DFT results

According to r²SCAN+rVV10, the (10-11) La2YRh2 surface (R-3) has a surface energy γ of 0.98 J/m2.

At the r2SCAN level, CsAuF6 (R-3) shows an E_f of -1.71 eV atom⁻¹.

At the r2SCAN level, NiCu2Al4 (R-3m) shows a total magnetic moment per atom of 0.00 μ_B/atom.

At the r2SCAN level, ScNi2Al (Fm-3m) shows a cell volume per atom of 13.6 Å^3/atom.

According to PBE, the (010) surface of YRe4Si2 (Cmmm) has a surface energy γ of 1.68 J/m2.

At the r²SCAN+rVV10 level, alpha-UO3 (P-3m1) shows a mass per unit volume of 9.37 g cm⁻³, a signed distance to the hull of all other phases (positive above) of 39 meV/atom and a cohesion energy of 6.84 eV atom⁻¹. In experiments on UO3 (P-3m1), the density is 7.3 g/cm³ (α, hexagonal).

At the VASP (PBE, one k-point) level, Te–Sn in 2 µm of silicon, doped to 1e15 cm⁻³ shows a first defect level above the valence band maximum of 0.473 eV, an energy distance from the last level up to the conduction band of 0.443 eV and a log₁₀ of the dark current density J_dark of -15.3 A/cm².

According to r2SCAN, NiPtGa2 (Fm-3m) has a total magnetic moment per atom of 0.00 μ_B/atom.